First-principles data

With r2SCAN on HSE06 geometries, we obtain for the Rh_Ga defect in wurtzite GaN [P6_3mc, No. 186] (charge +1, spin 1/2, about C1 symmetry, nucleus: Rh with 4 N at 1.95 to 2.00 Å, part of the defect and with the most spin) (remark: transition-metal guests' couplings missed their lab check; the orbital term is left out, and may be large) an isotropic ¹⁰³Rh hyperfine coupling a of 42.2 MHz and an anisotropic ¹⁰³Rh hyperfine constant b (A∥ = a + 2b) of 18.4 MHz.